DFT results

Ru2BiO6 (P-31m) by TPSS → near-Fermi-level density of states (DOS, window half-width ≈ 0.4 eV) 0.773 states/eV per atom
Mo3ReS4Se4 (P3m1), point defect I_Se (site 3 of 4), site fraction 1/12 by TM → near-Fermi-level density of states (DOS, window half-width ≈ 0.4 eV) 0.456 states/eV per atom
Sc6Te3S2 (C2) by DFT (PBEsol) → near-Fermi-level density of states (DOS, window half-width ≈ 0.4 eV) 0.618 states/eV per atom, Hill shear modulus 30.26 GPa, polycrystalline Young's modulus (Hill) 78.99 GPa, largest normal-mode wavenumber at the simulation cell's Brillouin-zone center 353.9 cm⁻¹, ν_VRH 0.305, speed of sound (longitudinal, polycrystalline) 4.750 km/s
C2Ge3Sn (P3m1), point defect Ge_i^{0}, 24 atoms/cell by hybrid DFT (HSE06) → near-Fermi-level density of states (DOS, window half-width ≈ 0.4 eV) 0.106 states/eV per atom
AsOsZr (P31m), point defect Al_As (next to 6 Os and 3 Zr), site fraction 1/9 by DFT (r2SCAN) (remark: doubtful: the cells may differ in a second way, such as a distortion that only some of them made, so their differences needn't come from the stated change) → near-Fermi-level density of states (DOS, window half-width ≈ 0.4 eV) 0.411 states/eV per atom
TaW3S7Te (P1) by HSE06+D3(BJ) (remark: doubtful) → near-Fermi-level density of states (DOS, window half-width ≈ 0.4 eV) 0.194 states/eV per atom
BIr6Ti2 (Fm-3m) by revTPSS → near-Fermi-level density of states (DOS, window half-width ≈ 0.4 eV) 0.387 states/eV per atom
GaSr3Zn3 (P-1), point defect Hg_Zn (next to 2 Zn), site fraction 1/12 by HISS → near-Fermi-level density of states (DOS, window half-width ≈ 0.4 eV) 0.523 states/eV per atom
AuPd6Pt (P4/mmm), point defect Ni_Pt, site fraction 1/4 by hybrid DFT (HSE06) → near-Fermi-level density of states (DOS, window half-width ≈ 0.4 eV) 0.552 states/eV per atom, degree of spin polarisation around E_F -59.02 %, M_tot per cell 11.81 μ_B, maximum local spin moment 1.492 μ_B
CoFe11Ni4 (C2/m) by DFT (PBEsol) → near-Fermi-level density of states (DOS, window half-width ≈ 0.4 eV) 1.015 states/eV per atom, degree of spin polarisation around E_F -34.18 %, maximum local spin moment 2.551 μ_B
HfPt3Se5Te3 (P3m1) by DFT (r2SCAN) → near-Fermi-level density of states (DOS, window half-width ≈ 0.4 eV) 0.280 states/eV per atom
alpha-titanium aluminum carbide 312, point defect Pt_Al, site fraction 1/8 by hybrid DFT (HSE06) → near-Fermi-level density of states (DOS, window half-width ≈ 0.4 eV) 0.270 states/eV per atom
Ta2N (ditantalum nitride) (P-31m), point defect Ge_Ta, Ge doping level: 16.7% by hybrid DFT (HSE06) → near-Fermi-level density of states (DOS, window half-width ≈ 0.4 eV) 0.281 states/eV per atom
AlB2-type tantalum diboride (P6/mmm), point defect O_B, site fraction 1/16 by DFT (r2SCAN) → near-Fermi-level density of states (DOS, window half-width ≈ 0.4 eV) 0.253 states/eV per atom
AlCu2FeS4 (I-4) by DFT (r2SCAN) → near-Fermi-level density of states (DOS, window half-width ≈ 0.4 eV) 0.278 states/eV per atom, degree of spin polarisation around E_F -29.07 %, maximum local spin moment 3.642 μ_B
CoPd5As (P4/mmm), neutral Co vacancy, 28-atom cell by DFT (PBEsol) → near-Fermi-level density of states (DOS, window half-width ≈ 0.4 eV) 0.786 states/eV per atom, degree of spin polarisation around E_F -16.79 %, M_tot per cell 3.089 μ_B, maximum local spin moment 2.257 μ_B
Ag7In3 (P-1), point defect Vac_Ag^{0} (site 4 of 4), 30 atoms/cell by hybrid DFT (HSE06) → near-Fermi-level density of states (DOS, window half-width ≈ 0.4 eV) 0.258 states/eV per atom
Ba3Ca (C2/m), point defect Vac_Ba^{0} (site 1 of 3), 32 atoms/cell by DFT (PBEsol) → near-Fermi-level density of states (DOS, window half-width ≈ 0.4 eV) 1.757 states/eV per atom
L12 Pt3Ag (Pm-3m), Mg substituting for Pt, 1 in 24 by rev-vdW-DF2 → near-Fermi-level density of states (DOS, window half-width ≈ 0.4 eV) 0.876 states/eV per atom
CuLa2NiSi4 (Amm2) by r²SCAN+rVV10 → near-Fermi-level density of states (DOS, window half-width ≈ 0.4 eV) 0.295 states/eV per atom
GaLaPd (P-6m2), point defect Pt_Pd, Pt doping level: 16.7% by r²SCAN+SOC → near-Fermi-level density of states (DOS, window half-width ≈ 0.4 eV) 0.704 states/eV per atom
LiCa2Y3S6 (C2/m) by r²SCAN+SOC → near-Fermi-level density of states (DOS, window half-width ≈ 0.4 eV) 0.296 states/eV per atom, energy of mixing ΔE_mix (reference states: CaYS2 and LiYS2, both in space group R-3m) -5.780 meV per atom
AlCuS4Ti (Imma), point defect Vac_S^{0} (next to 1 Al, 1 Cu and 2 Ti), 28 atoms/cell by DFT (LDA) → near-Fermi-level density of states (DOS, window half-width ≈ 0.4 eV) 0.381 states/eV per atom
InPt9Ti2 (P4/mmm) by v2-sregTM → near-Fermi-level density of states (DOS, window half-width ≈ 0.4 eV) 0.414 states/eV per atom
CaCoGe2Mn (I-4m2) by DFT (PBEsol) → near-Fermi-level density of states (DOS, window half-width ≈ 0.4 eV) 0.605 states/eV per atom, degree of spin polarisation around E_F -23.18 %, maximum local spin moment 2.400 μ_B
AlCu2Sc3 (P4/mmm) by DFT (r2SCAN) → near-Fermi-level density of states (DOS, window half-width ≈ 0.4 eV) 0.637 states/eV per atom
CN5Ti6 (P-3m1), point defect P_N (site 3 of 3), site fraction 1/20 by hybrid DFT (HSE06) → near-Fermi-level density of states (DOS, window half-width ≈ 0.4 eV) 0.288 states/eV per atom
ScHfIr2 (P4/mmm) by r²SCAN+SOC (remark: doubtful) → near-Fermi-level density of states (DOS, window half-width ≈ 0.4 eV) 0.471 states/eV per atom
SrLaRh2N2 (P-4m2), neutral N interstitial, 24-atom cell by DFT (PBEsol) → near-Fermi-level density of states (DOS, window half-width ≈ 0.4 eV) 0.459 states/eV per atom
Co5Ni2Rh (Pmmn) by vdW-DF2 → near-Fermi-level density of states (DOS, window half-width ≈ 0.4 eV) 0.923 states/eV per atom, degree of spin polarisation around E_F -50.24 %, maximum local spin moment 1.720 μ_B
Ba2Ga4Pd3Sn (C222) by DFT (PBEsol) → near-Fermi-level density of states (DOS, window half-width ≈ 0.4 eV) 0.541 states/eV per atom
B2Co5Si (Fmmm), point defect Fe_Co (3-fold site), site fraction 1/20 by DFT (PBEsol) → near-Fermi-level density of states (DOS, window half-width ≈ 0.4 eV) 0.961 states/eV per atom, degree of spin polarisation around E_F -25.25 %, M_tot per cell 8.598 μ_B, maximum local spin moment 1.337 μ_B